According to HSE06 hybrid DFT, TaAs2(110) (I4/mmm, #139) (9.6 Å thick layer) (remark: doubtful: it includes the strain energy of another functional's geometry) has a surface energy of 0.68 J/m².
According to r2SCAN meta-GGA, MnRh5Cu2(100) (I4/mmm, #139) (7.5 Å thick layer) has a surface energy of 2.28 J/m².
At the r2SCAN meta-GGA level, the (11-20) surface of YGaN2 (P3m1) (7.0 Å film) shows a surface energy of 0.87 J/m².
At the HSE12 level, the (100) surface of Ti6CN2O3 (C2/m) (12.8 Å film) (remark: doubtful: it includes the strain energy of another functional's geometry) shows a surface energy of 1.51 J/m².
At the BEEF-vdW level, BaHfSe3(001) (Cmcm, #63) (13.0 Å thick layer) (remark: doubtful: it includes the strain energy of another functional's geometry) shows a surface energy of 0.40 J/m².
At the optB86b-vdW level, CuIrS2(11-20) (R-3m, #166) (14.3 Å thick layer) (remark: doubtful: it includes the strain energy of another functional's geometry) shows a surface energy of 1.19 J/m².
At the MACE-MPA-0 (machine-learned potential) level, the (101) surface of TiNb2Ga4 (I4/mmm) (8.4 Å film) shows a surface energy of 1.23 J/m².
At the HSE06 hybrid DFT level, MgGaNO(100) (Pca2_1, #29) (11.2 Å thick layer) shows a surface energy of 1.60 J/m².